Simulation summary

Formula & Space group & System & Method & Result \\
\hline
barium scandium hafnium oxide Ba3Sc2HfO9 & P-3m1, No. 164 & - & DFT (PBEsol) & N(E) within ~0.4 eV of E_F 0.806 states/eV per atom \\
Ru2Ni6Si3Ge & Pm, No. 6 & - & DFT (PBEsol) & N(E) within ~0.4 eV of E_F 0.608 states/eV per atom; alloy formation enthalpy from the Pmc21 parent compounds RuNi3Ge2 and RuNi3Si2 -5.274 meV per atom \\
indium sulfide In3S4 & I4_1/amd, No. 141 & Ti_In center (4-fold site), 1-in-12 replacement & r2SCAN meta-GGA & N(E) within ~0.4 eV of E_F 0.310 states/eV per atom; near-E_F spin polarization 6.18 %; total magnetization of the cell 1.998 μB; highest spin moment of any atom 1.300 μB \\
Pt-Ni-Ag-Al compound PtNiAgAl3 & P3m1, No. 156 & - & DFT (PBEsol) & N(E) within ~0.4 eV of E_F 0.361 states/eV per atom \\
Mo-Ir-Pt-Al compound Mo3IrPtAl3 & R3, No. 146 & Ir_Pt^0 center, 32-atom simulation cell & r2SCAN+SOC & N(E) within ~0.4 eV of E_F 0.751 states/eV per atom \\
CaFe2Al3 & Cmcm & neutral Ca vacancy, 24-atom cell & DFT (PBEsol) & N(E) within ~0.4 eV of E_F 0.624 states/eV per atom; near-E_F spin polarization -14.18 %; total magnetization of the cell 8.467 μB; highest spin moment of any atom 1.236 μB \\
Zr3MnAl3Si2 & P-62m & - & HSE06 hybrid DFT & N(E) within ~0.4 eV of E_F 0.336 states/eV per atom \\
Sr-Mg-Y compound SrMg5Y4 & P4/mmm, No. 123 & La_Y center (next to 8 Mg and 6 Y), 1-in-16 replacement & r2SCAN+SOC & N(E) within ~0.4 eV of E_F 0.936 states/eV per atom \\
Co-Zn-Ga compound Co3ZnGa2 & P4/mmm, No. 123 & - & r2SCAN+rVV10 & N(E) within ~0.4 eV of E_F 0.439 states/eV per atom \\
magnesium indium oxide Mg3InO & Pm-3m, No. 221 & - & r2SCAN+D3(BJ) & N(E) within ~0.4 eV of E_F 0.282 states/eV per atom \\
Ru-Pt-Ni-Al compound Ru2PtNiAl4 & P4/mmm, No. 123 & Co_Ni center, 1-in-4 replacement & r2SCAN+rVV10 & N(E) within ~0.4 eV of E_F 0.289 states/eV per atom; near-E_F spin polarization -0.02 %; total magnetization of the cell 0.931 μB; highest spin moment of any atom 1.102 μB \\
Ge6Si5C3 & Cm, No. 8 & V_Si^0 center (site 5 of 5), 28-atom simulation cell & rev-vdW-DF2 & N(E) within ~0.4 eV of E_F 0.139 states/eV per atom \\
Sc5Ge2Te2 & Cmce & Sn substituting for Ge, 1 in 8 & r2SCAN meta-GGA & N(E) within ~0.4 eV of E_F 0.791 states/eV per atom \\
Hf2Ni3CuAl2 & P3m1 & - & DFT-LDA & N(E) within ~0.4 eV of E_F 0.537 states/eV per atom \\
Zr-Ni-Cu-Al compound Zr3NiCu2Al3 & P31m, No. 157 & Zn_Cu center, 1-in-6 replacement & mBEEF & N(E) within ~0.4 eV of E_F 0.490 states/eV per atom \\
LaRhSi2 & C2/c & - & r2SCAN meta-GGA & N(E) within ~0.4 eV of E_F 0.506 states/eV per atom \\